{"compound": "amorphous SiO2 with 4.1×10¹⁴ OH/cm²", "system": "full inhibitor layer of pyrrole (bound by pyrrole + OH* → C4H4N* + H2O), 1.45 nm² supercell, coverage of 2.8 molecules/nm²", "method": "optB88-vdW//r2SCAN+rVV10", "remark": "r2SCAN+rVV10 missed its lab check on layers' densities and losses; one patch of a glass that a learned potential made; the full layer is unfavourable at 200 °C and 100 Pa; the slab has a lower form; this layer may not form", "average energy change of the reaction per molecule [eV]": 0.41, "reaction energy of putting back the most weakly held molecule [eV]": 0.61}